{"compound": "Ce2 Cs2 S1 Se3", "space_group": "P3m1", "method": "r2SCAN+rVV10", "NN Ce–S separation [Å]": 2.90, "NN Ce–Se separation [Å]": 2.99, "NN Cs–S separation [Å]": 3.54, "NN Cs–Se separation [Å]": 3.59}
{"compound": "Cd1 Cr4 Cu1 O8", "space_group": "I-4m2", "method": "r2SCAN+U", "NN Cr–O separation [Å]": 1.96, "NN Cu–O separation [Å]": 2.01, "NN Cd–O separation [Å]": 2.11}
{"compound": "Ir1 La2 Sn1", "space_group": "P21/m", "method": "r2SCAN", "NN La–Ir separation [Å]": 2.89, "NN Ir–Sn separation [Å]": 2.93}
{"compound": "H8 K3 Li1 Zn2", "space_group": "P-3m1", "method": "r2SCAN", "NN Zn–H separation [Å]": 1.60, "NN Li–H separation [Å]": 2.10, "NN K–H separation [Å]": 2.61}